Simulation summary

Formula; Symmetry; Functional; Remark; Mixing energy relative to La3TaO7 and Y3TaO7 in the Cmcm structure [meV/atom]
lanthanum yttrium tantalum oxide (LaY5Ta2O14); C2/m, #12; PBEsol; doubtful: the cell and its end members may not have kept one structure; -17.84